Formula; Space group; System; Functional; Result
NiCuAl2; P-6m2; -; HSE06; "density of states within about 0.2 eV of the Fermi energy 0.258 states/eV per atom; mean Fermi velocity ⟨vF⟩ 9.015 10⁵ m/s; Voigt–Reuss–Hill shear modulus 65.65 GPa; Hill-averaged Young's modulus 168.1 GPa; elastic stiffness constant C11 187.6 GPa; elastic stiffness constant C12 87.24 GPa"
NbSnSeTe3; P3m1; -; HSE06; density of states within about 0.2 eV of the Fermi energy 0.697 states/eV per atom
PtAg; Pm-3m; -; HSE06; "density of states within about 0.2 eV of the Fermi energy 0.684 states/eV per atom; mean Fermi velocity ⟨vF⟩ 4.183 10⁵ m/s"
Ti3Pt2NiGa3; P-62m; -; PBEsol; density of states within about 0.2 eV of the Fermi energy 0.637 states/eV per atom
SrNiP; P-6m2; -; AM05; "density of states within about 0.2 eV of the Fermi energy 0.615 states/eV per atom; mean Fermi velocity ⟨vF⟩ 4.393 10⁵ m/s"
ScZrSnN; P-3m1; at the lattice parameters of ScTiSnN; r2SCAN-L; density of states within about 0.2 eV of the Fermi energy 0.321 states/eV per atom
TiNbO4; I-4m2; +2% uniaxial strain along [001]; r2SCAN-L; "density of states within about 0.2 eV of the Fermi energy 0.531 states/eV per atom; spin polarisation in the vicinity of the Fermi level 78.00 %; maximum local spin moment 0.483 μB; energy relative to the unstrained structure 1.398 meV atom⁻¹; tension-positive uniaxial stress 1.954 GPa"
Ge7C; Amm2; -; LAK; density of states within about 0.2 eV of the Fermi energy 0.080 states/eV per atom